{"compound": "regular Ge-Ge bond near the GeO2/Ge(001) interface with 2 H atoms added", "system": "1.1 Å on the germanium side of interface no. 1", "method": "r2SCAN", "remark": "one site in one model; not checked against measurements", "binding energy (positive if bound) relative to 2 separate atoms of interstitial H 6.3 Å into the Ge (Fermi level at the VBM of Ge) [eV]": 2.32, "binding energy (positive if bound) relative to 2 separate atoms of interstitial H 6.3 Å into the Ge (Fermi level at mid-gap of Ge) [eV]": 2.58, "binding energy (positive if bound) relative to 2 separate atoms of interstitial H 6.3 Å into the Ge (Fermi level at the CBM of Ge) [eV]": 2.46}